Calculated properties

| Compound | System | Method | Remark | ¹⁴N Fermi contact hyperfine constant [MHz] | ¹⁴N anisotropic hyperfine constant b (A∥ = a + 2b) [MHz] |
|---|---|---|---|---|---|
| β-Si3N4 | carbon-for-silicon substitution (CSi), charge -3, spin 1/2, about C1 symmetry, nucleus: N with 3 Si at 1.66 to 1.89 Å, 2.51 Å from the atom with the most spin | r2SCAN on HSE06 geometries | this charge is never the stable one; in a test radical the isotropic part was over 25% off the all-electron value | 8.64 | 2.12 |